Relaxed structures from a DFT study of hexafluoroacetylacetone (enol) adsorbed on bare hexagonal La2O3(0001)

They can include metastable forms and reference structures, such as a clean host or a free molecule. Learned potentials proposed many of the starting structures, and made any amorphous part.

A slab (C5F6H2La36O56), relaxed in r2SCAN+rVV10 with the first 45 atoms held:
105
Lattice="11.7859 0 0 -5.893 10.2069 0 0 0 31" pbc="T T F"
O 1.963 1.134 5
O 5.891 1.134 5
O 9.82 1.134 5
O -0.001 4.536 5
O 3.927 4.536 5
O 7.856 4.536 5
O -1.966 7.938 5
O 1.963 7.938 5
O 5.891 7.938 5
La -0.001 2.267 5.603
La 3.928 2.267 5.603
La 7.856 2.267 5.603
La -1.965 5.67 5.603
La 1.963 5.67 5.603
La 5.892 5.67 5.603
La -3.93 9.072 5.603
La -0.001 9.072 5.603
La 3.928 9.072 5.603
O 3.926 0 7.106
O 7.855 0 7.106
O 11.784 0 7.106
O 1.962 3.402 7.106
O 5.891 3.402 7.106
O 9.819 3.402 7.106
O -0.002 6.805 7.106
O 3.926 6.805 7.106
O 7.855 6.805 7.106
La 1.96 1.131 8.585
La 5.888 1.131 8.585
La 9.817 1.131 8.585
La -0.005 4.533 8.585
La 3.924 4.533 8.585
La 7.853 4.533 8.585
La -1.969 7.936 8.585
La 1.96 7.936 8.585
La 5.888 7.936 8.585
O -0.004 2.265 9.241
O 3.924 2.265 9.241
O 7.853 2.265 9.241
O -1.968 5.668 9.241
O 1.96 5.668 9.241
O 5.889 5.668 9.241
O -3.933 9.07 9.241
O -0.004 9.07 9.241
O 3.924 9.07 9.241
O 9.808 1.114 11.005
O 7.893 4.54 10.996
O -0.024 4.565 10.996
O -1.969 7.913 10.976
O 5.877 7.96 11.02
O 1.994 1.135 11.08
O 5.872 1.131 11.093
O 3.907 4.505 11.082
O 1.962 7.942 11.067
La -0.016 2.287 11.678
La 7.864 2.289 11.679
La -1.973 5.682 11.675
La 1.942 5.653 11.699
La 5.909 5.663 11.707
La -3.915 9.036 11.659
La -0.042 9.043 11.681
La 3.932 9.074 11.67
La 3.934 2.272 11.751
O 6.12 3.513 13.122
O -0.051 6.803 13.13
O 7.803 6.82 13.126
O -2.026 9.974 13.12
O 7.903 0.063 13.235
O -1.877 3.284 13.245
O 1.684 3.436 13.175
O 4.003 6.822 13.182
O -0.016 0.135 13.256
La 1.997 1.021 14.522
La 5.98 1.101 14.64
O 3.959 2.238 14.602
La -0.019 4.642 14.634
La 1.98 7.979 14.618
La 9.758 1.1 14.702
La 7.823 4.517 14.709
La 5.876 7.912 14.69
La -1.975 7.955 14.682
La 3.917 4.588 14.783
O 1.95 5.764 15.143
O -2.006 5.69 15.187
O 0.021 9.071 15.228
O 7.854 2.246 15.316
O 5.894 5.68 15.34
O -3.952 9.06 15.275
O 3.924 9.069 15.272
O 0.054 2.238 15.666
C 0.474 2.543 16.968
O 3.148 3.755 17.066
O 0.574 3.951 17.106
F 5.325 2.249 17.215
H 1.547 4.173 17.155
F 4.149 0.434 17.334
C 1.758 1.848 17.334
C 2.949 2.512 17.34
H 1.706 0.81 17.641
F 9.984 2.798 17.584
F 10.82 0.806 17.706
C 4.192 1.722 17.755
C -0.679 2.12 17.898
F 4.367 1.708 19.076
F -0.424 2.303 19.186

A slab (C5F6H2La36O56), relaxed in r2SCAN+rVV10 with the first 45 atoms held:
105
Lattice="11.7859 0 0 -5.893 10.2069 0 0 0 31" pbc="T T F"
O 1.963 1.134 5
O 5.891 1.134 5
O 9.82 1.134 5
O -0.001 4.536 5
O 3.927 4.536 5
O 7.856 4.536 5
O -1.966 7.938 5
O 1.963 7.938 5
O 5.891 7.938 5
La -0.001 2.267 5.603
La 3.928 2.267 5.603
La 7.856 2.267 5.603
La -1.965 5.67 5.603
La 1.963 5.67 5.603
La 5.892 5.67 5.603
La -3.93 9.072 5.603
La -0.001 9.072 5.603
La 3.928 9.072 5.603
O 3.926 0 7.106
O 7.855 0 7.106
O 11.784 0 7.106
O 1.962 3.402 7.106
O 5.891 3.402 7.106
O 9.819 3.402 7.106
O -0.002 6.805 7.106
O 3.926 6.805 7.106
O 7.855 6.805 7.106
La 1.96 1.131 8.585
La 5.888 1.131 8.585
La 9.817 1.131 8.585
La -0.005 4.533 8.585
La 3.924 4.533 8.585
La 7.853 4.533 8.585
La -1.969 7.936 8.585
La 1.96 7.936 8.585
La 5.888 7.936 8.585
O -0.004 2.265 9.241
O 3.924 2.265 9.241
O 7.853 2.265 9.241
O -1.968 5.668 9.241
O 1.96 5.668 9.241
O 5.889 5.668 9.241
O -3.933 9.07 9.241
O -0.004 9.07 9.241
O 3.924 9.07 9.241
O 5.926 1.133 10.996
O 9.797 1.143 10.976
O 0.022 4.531 11.02
O 7.839 4.495 10.996
O 3.914 4.55 11.005
O 1.946 1.1 11.08
O 1.964 7.932 11.067
O -1.984 7.965 11.082
O 5.896 7.951 11.092
La -0.043 2.267 11.659
La 3.949 2.264 11.678
La 7.867 2.262 11.675
La 5.904 5.646 11.679
La -1.983 5.653 11.707
La 1.96 5.659 11.669
La -0.008 9.093 11.699
La 3.92 9.116 11.681
La -3.932 9.058 11.751
O 7.878 0.037 13.131
O 11.611 0.161 13.12
O -1.928 3.433 13.126
O 7.836 6.545 13.121
O 4.095 0.217 13.176
O 5.744 3.377 13.245
O -0.025 6.724 13.182
O 3.956 6.725 13.235
O 2.086 3.34 13.256
La 1.846 1.155 14.523
La 5.99 1.09 14.634
La 1.988 7.897 14.618
La 5.817 7.872 14.639
O -3.973 9.054 14.602
La 9.837 1.127 14.682
La -0.018 4.557 14.69
La 3.927 4.601 14.702
La 7.854 4.568 14.708
La -1.917 7.916 14.782
O 0.085 9.03 15.144
O 7.892 2.287 15.187
O 3.914 9.048 15.229
O -0.004 2.287 15.275
O -1.96 5.657 15.338
O 1.96 5.668 15.272
O 5.872 5.676 15.315
O 3.871 2.228 15.667
C 3.926 1.711 16.969
O 5.097 0.923 17.108
O -2.253 8.995 17.066
F 7.141 7.863 17.214
H -1.089 10.176 17.156
C 2.683 0.946 17.335
F -5.63 9.787 17.341
C -3.23 9.789 17.341
H 1.81 1.509 17.644
F 5.277 3.562 17.581
F 3.133 3.822 17.711
C -4.534 9.106 17.757
C 4.133 2.922 17.899
F -4.63 8.957 19.077
F 4.171 2.609 19.187

A slab (C5F6H2La36O56), relaxed in r2SCAN+rVV10 with the first 45 atoms held:
105
Lattice="11.7859 0 0 -5.893 10.2069 0 0 0 31" pbc="T T F"
O 1.963 1.134 5
O 5.891 1.134 5
O 9.82 1.134 5
O -0.001 4.536 5
O 3.927 4.536 5
O 7.856 4.536 5
O -1.966 7.938 5
O 1.963 7.938 5
O 5.891 7.938 5
La -0.001 2.267 5.603
La 3.928 2.267 5.603
La 7.856 2.267 5.603
La -1.965 5.67 5.603
La 1.963 5.67 5.603
La 5.892 5.67 5.603
La -3.93 9.072 5.603
La -0.001 9.072 5.603
La 3.928 9.072 5.603
O 3.926 0 7.106
O 7.855 0 7.106
O 11.784 0 7.106
O 1.962 3.402 7.106
O 5.891 3.402 7.106
O 9.819 3.402 7.106
O -0.002 6.805 7.106
O 3.926 6.805 7.106
O 7.855 6.805 7.106
La 1.96 1.131 8.585
La 5.888 1.131 8.585
La 9.817 1.131 8.585
La -0.005 4.533 8.585
La 3.924 4.533 8.585
La 7.853 4.533 8.585
La -1.969 7.936 8.585
La 1.96 7.936 8.585
La 5.888 7.936 8.585
O -0.004 2.265 9.241
O 3.924 2.265 9.241
O 7.853 2.265 9.241
O -1.968 5.668 9.241
O 1.96 5.668 9.241
O 5.889 5.668 9.241
O -3.933 9.07 9.241
O -0.004 9.07 9.241
O 3.924 9.07 9.241
O 1.971 1.097 10.981
O 5.898 1.127 11.045
O 9.795 1.127 11.01
O -1.978 7.947 11.003
O 5.9 7.979 10.962
O 3.892 4.531 11.082
O 7.88 4.505 11.073
O 0.007 4.565 11.112
O 1.958 7.923 11.058
La 0.007 2.239 11.694
La 3.898 2.248 11.665
La 7.863 2.242 11.672
La -1.983 5.714 11.695
La 5.892 5.721 11.689
La -3.943 9.053 11.669
La -0.012 9.053 11.681
La 3.942 9.058 11.687
La 1.975 5.691 11.753
O -0.132 6.905 13.133
O 4.154 6.932 13.067
O 7.75 6.858 13.065
O 3.908 0.005 13.201
O -0.026 0.11 13.237
O 1.913 3.086 13.189
O 5.851 3.401 13.217
O 1.988 10.178 13.221
O -1.839 3.243 13.28
La -0.068 4.646 14.574
O 2.035 5.66 14.552
La 2.055 1.074 14.651
La 5.882 1.11 14.67
La 9.742 1.082 14.709
La 4.01 4.442 14.651
La 7.812 4.477 14.66
La 5.878 7.908 14.688
La -1.96 7.969 14.682
La 1.941 7.988 14.692
O -2.072 5.698 15.002
O 3.956 2.223 15.341
O 7.816 2.229 15.259
O 5.904 5.636 15.292
O -3.931 9.042 15.256
O 3.902 9.048 15.279
O -0.003 9.088 15.301
O 0.062 2.177 15.695
C -0.068 2.787 16.937
O -1.27 3.554 16.907
O 0.175 5.742 16.909
H -1.063 4.481 17.169
C 1.138 3.608 17.309
C 1.136 4.971 17.294
F 2.498 6.938 17.278
F 3.541 5.037 17.398
F 10.401 0.921 17.574
H 2.025 3.067 17.613
C 2.399 5.682 17.779
F 0.747 0.816 17.985
C -0.306 1.656 17.956
F 2.447 5.793 19.104
F -0.53 2.089 19.19
